formula & system & method & remark & result \\
\hline
Mn substituting for Ru at the metastable form of the coincidence interface of RuAl(110) with O-terminated α-quartz SiO2(0001) & optimal segregation site, A = 1.26 nm² per solute, coincidence lattice of 10:6 surface meshes, azimuthal rotation 0°, SiO2 strained by 1.1% and -1% & r2SCAN & an idealized interface, with no sites tried inside the SiO2; the partner has distorted; the clean interface may be only metastable; the host has moments that may be an artifact; the interface was relaxed in a higher electronic state & shortest Mn-O distance from the solute 1.99 Å; shortest Mn-Ru distance from the solute 2.53 Å; Bader charge of the Mn solute 1.04 e; Hirshfeld magnetic moment of the Mn solute 3.88 μB; Voronoi volume of the Mn solute 15.3 Å³ \\
interfacial Mn in the Ir(111)/SiO2(0001) coincidence interface (crystalline SiO2, α-quartz structure, O-terminated) & optimal segregation site, A = 0.83 nm² per solute, coincidence lattice of 13:4 surface meshes, azimuthal rotation 13.9°, SiO2 strained by -0.4% and -0.4% & r2SCAN & an idealized interface, with no sites tried inside the SiO2; the partner has distorted; a lower, rearranged form isn't counted & shortest Mn-O distance from the solute 1.88 Å; shortest Mn-Ir distance from the solute 2.46 Å; Bader charge of the Mn solute 1.45 e; Hirshfeld magnetic moment of the Mn solute 3.59 μB; Voronoi volume of the Mn solute 11.7 Å³ \\